We ran mTASK on NbRu (Cmcm, no. 63) and found that its DOS within ~0.2 eV of EF is 0.639 states/eV per atom and its average Fermi velocity is 4.628 10⁵ m/s.
We ran r²SCAN on Pd₃PtPb₄ (Pm, no. 6) and found that its DOS within ~0.2 eV of EF is 0.336 states/eV per atom.
When Zr2Mo (P-3m1) (on the lattice of Ta2Mo) is calculated with rev-vdW-DF2, the DOS within ~0.2 eV of EF is 1.246 states/eV per atom.
When CsCl-type LaZn (Pm-3m) is calculated with GGA-PBEsol, the DOS within ~0.2 eV of EF is 1.014 states/eV per atom and the average Fermi velocity is 4.252 10⁵ m/s.
We ran r²SCAN+rVV10 on TaCu₃ (Fm3̄m, no. 225) and found that its DOS within ~0.2 eV of EF is 0.341 states/eV per atom and its average Fermi velocity is 4.826 10⁵ m/s.
When CaAuCuSi₂ (I4̄m2, no. 119) (fixed CaNiCuSi₂ cell) is calculated with r²SCAN, the DOS within ~0.2 eV of EF is 0.248 states/eV per atom, the direction-averaged ωp is 5.893 eV, the Drude ħω_p (ab-plane component) is 5.668 eV, the bare c-axis plasma frequency ωp,c is 6.319 eV, the orientation-averaged ρλ product is 13.44 10⁻¹⁶ Ω m² and the (ρλ)_ab is 14.66 10⁻¹⁶ Ω m².
When RbPdH₃ (P6₃/mmc, no. 194) is calculated with r²SCAN, the DOS within ~0.2 eV of EF is 0.109 states/eV per atom.
When B19 NbPt is calculated with AM05, the DOS within ~0.2 eV of EF is 0.857 states/eV per atom and the average Fermi velocity is 4.022 10⁵ m/s.
We ran r²SCAN on Ag₅Sn (R32, no. 155) and found that its DOS within ~0.2 eV of EF is 0.273 states/eV per atom, its direction-averaged ωp is 6.277 eV, its Drude ħω_p (ab-plane component) is 6.205 eV, its bare c-axis plasma frequency ωp,c is 6.419 eV, its orientation-averaged ρλ product is 13.13 10⁻¹⁶ Ω m² and its (ρλ)_ab is 13.04 10⁻¹⁶ Ω m².
When WMoPt₂ (Pmm2, no. 25) is calculated with GGA-PBEsol, the DOS within ~0.2 eV of EF is 0.714 states/eV per atom, the average Fermi velocity is 3.712 10⁵ m/s, the Hill-averaged shear modulus GH is 161.2 GPa, the Young's modulus (Voigt–Reuss–Hill average) is 413.6 GPa, the direction-averaged ωp is 5.024 eV and the orientation-averaged ρλ product is 9.653 10⁻¹⁶ Ω m².
We ran r²SCAN-L on Zr₃S₄Te₂ (P3̄m1, no. 164) (+0.5% isotropic strain within the (0001) plane) and found that its DOS within ~0.2 eV of EF is 0.205 states/eV per atom.
When MgCrBr6 (R-3) is calculated with GGA-PBEsol, the DOS within ~0.2 eV of EF is 0.504 states/eV per atom, the spin polarization P close to the Fermi level is 90.62 %, the Hill-averaged shear modulus GH is 17.99 GPa, the Young's modulus (Voigt–Reuss–Hill average) is 45.45 GPa, the elastic stiffness coefficient c11 is 53.53 GPa and the elastic stiffness coefficient c12 is 16.82 GPa.